Compound & Case & Theory & Remark & Result \\
\hline
additional S atom in a-MoN & in one cell, at the most stable site, with nearby atoms Mo 2.39, Mo 2.44, Mo 2.52, Mo 2.54, Mo 2.60, N 2.73, Mo 2.77, Mo 2.90 Å away, without zero-point energy & RPBE on rescaled r2SCAN geometries & not checked against measurements; a most stable site has a host atom moved to another place, and a lower one may have been missed; a learned potential made the glass & solution energy at the most stable site (per atom, from triplet S2 gas) -0.39 eV \\
Mg-doped Σ7 (321)[$\bar{1}$11] symmetric tilt grain boundary of fcc Rh & segregant areal density 1.23 nm^-2 & RPBE & the same calculation in r2SCAN missed its lab check & segregation energy from its most stable site in bulk Rh (negative if bound) (most stable site) -0.19 eV \\
adsorbed Ta monomer on compressively strained Cu(100) (1.5%, biaxial) & - & r2SCAN+rVV10 & functionals disagree on its spin & energy change on exchange with a surface atom -1.448 eV \\
Ta substituting for Ti at the (113) twin boundary in C54 TiSi$_2$ & solute loading 2.79 atoms nm⁻², a the shortest axis, c the longest & PBEsol + Landauer transport & the same calculation in r2SCAN missed its lab check on pure metals' clean boundaries; the solute hardly binds there; the solute's site lies off the boundary plane; may not be converged & specific resistance added to the clean boundary's 0.25 fΩ m²; specific resistance 1.91 fΩ m²; mean electron reflection probability 53.4 %; Landauer conductance per area 0.2797 ×10¹⁵ S/m² \\
tungsten cluster (n = 4) on a bare IrO$_2$(110) substrate & unreacted adsorbed state & DFT-PBEsol & the same calculation in r2SCAN+rVV10 missed its lab check; may include a change of the surface itself; a larger cell may hold a lower, longer shape; rests on an intact structure that is metastable against reacting with the surface; the thin slab distorts & energy of the heaped or upright form less the flat-lying form -0.10 eV \\
alpha-GaN & defect pair of a lithium substitutional on gallium and an oxygen substitutional on nitrogen, M$_{tot}$ = 1 μ_B at q = 0, M$_{tot}$ = 0 μ_B at q = -1 & HISS & - & mass-weighted displacement ΔQ between the charge states (0/-1) 2.00 amu^½ Å; largest displacement of an atom between the charge states (0/-1) 0.30 Å \\
gaseous ScEt3⁺ & doublet, cation of: triethylscandium & ωB97X-D3(BJ) & - & zero-point energy 5.121 eV \\
GaAlAs$_2$ (space group P-4m2) in which O replaces 1.56% of the As atoms (3.4×10²⁰ cm⁻³) & ordered alloy, periodic array of neutral dopants, at the undoped r2SCAN lattice, site symmetry mm2, no spin-orbit coupling & LAK on r2SCAN geometries & not checked against measurements; another form is close in energy, and other methods may prefer it & computed mean energy of the lowest majority-spin impurity band in the gap (above the valence band edge) 0.83 eV; computed bottom of the lowest majority-spin impurity band in the gap (above the valence band edge) 0.58 eV; computed top of the lowest majority-spin impurity band in the gap (above the valence band edge) 0.92 eV; filling of the lowest majority-spin impurity band in the gap 100 %; share on O of the lowest majority-spin impurity band in the gap 9 %; share on O's neighbors of the lowest majority-spin impurity band in the gap 43 % \\
amorphous In-Zn mixed oxide with a molar In-to-Zn ratio of 1:3 & O atom (neighbours Zn at 2.01 Å (which has 4 O), Zn at 2.02 Å (4 O), In at 2.17 Å (5 O), In at 2.36 Å (5 O); 2.58 Å from the defect) at an O vacancy (charge +2; the missing O was bonded to 2 In and 2 Zn; nearest metals In at 2.4 Å, In at 2.5 Å, Zn at 2.5 Å, Zn at 2.9 Å and Zn at 2.9 Å), 1 eV broadening applied, energy calibrant: measured ZnO peak & r2SCAN with a full core hole & not checked against measurements; a learned potential made the glass & peak cross-section of the O K-edge absorption (1st of 3 peaks) 1.12 Mb; peak cross-section of the O K-edge absorption (2nd of 3 peaks) 0.86 Mb; peak cross-section of the O K-edge absorption (3rd of 3 peaks) 0.40 Mb \\
near-interface N_O in an a-Al$_2$O$_3$/a-InGaZn$_4$O$_7$ stack & 0.3 Å deep in the a-Al$_2$O$_3$ layer measured from interface 1, bonded to 1 Al, 1 Ga and 2 Zn & DFT-HSE06 & one site in one model; a metastable level; includes a wider rearrangement of the stack; this method missed its lab check & transition level above valence band of amorphous InGaZn4O7 (0/-1) 1.22 eV; transition level below conduction band of amorphous InGaZn4O7 (0/-1) 1.25 eV; transition level above valence band of amorphous Al2O3 (0/-1) 1.09 eV; transition level below conduction band of amorphous Al2O3 (0/-1) 4.34 eV \\
bixbyite In$_2$O$_3$ & defect pair of a zinc substitutional on indium and a missing indium atom, 6-fold O-coordinated In site (mean distance 2.18 Å) and 6-fold O-coordinated In site (mean distance 2.19 Å), total magnetic moment 0 μB for q = -2 and 1 μB for q = -3, metastable configuration for q = -2 & DFT-r2SCAN & one charge is never the lowest (negative U); the pair isn't bound at some charges & mass-weighted displacement ΔQ between the charge states (-2/-3) 7.06 amu^½ Å; largest displacement of an atom between the charge states (-2/-3) 1.24 Å \\
grain boundary diffusion of Si along the Σ5 (310)[001] symmetric tilt grain boundary in fcc Ir & - & RPBE & the same calculation in r2SCAN missed its lab check & energy of the substitutional Si above the most stable state of Si there 0.05 eV; energy of the pair of substitutional Si and a vacancy on Ir sites above the most stable state of Si there 1.15 eV; energy of the Si interstitial or interstitialcy above the most stable state of Si there 0.00 eV \\